Within PBEsol, PdNi (space group Pm-3m) is found to have a calculated density of 10.82 g cm⁻³, an average distance from each atom to its closest neighbor of 2.544 Å, a lattice parameter a of 2.938 Å and a shortest Pd–X distance (X any atom) of 2.544 Å.
2H-tungsten diselenide was studied in LDA, where its lowest zone-center optical phonon frequency (negative if imaginary) equals 24.87 1/cm.
Within PW91, PbS (lead sulphide) (space group P63/mmc) (remark: doubtful: it includes the strain energy of another functional's geometry) is found to have an energy relative to the rock-salt phase of 61.42 meV atom⁻¹.
Within PBEsol, LiHV2O6 (space group R3) (at 1.5 GPa) is found to have an atomic volume of 8 A^3/atom.
Within PBE+D3, AuSbSSe (space group R3m) (at 2 GPa) is found to have a theoretical E_g^dir of 1.323 eV.
Within PET-OMat-S+D3(BJ) (machine-learned potential), CdHgTe2 (space group P3m1) (+1% biaxial strain in the (0001) plane) (remark: without LO-TO splitting) is found to have a top zone-centre optical mode of 142 1/cm.
Ni2GeSi (space group Pmn21) was studied in PBEsol, where its atomic volume equals 12 A^3/atom.
InScZnO4 (space group R3m) was studied in LDA, where its theoretical E_g^dir equals 1.852 eV.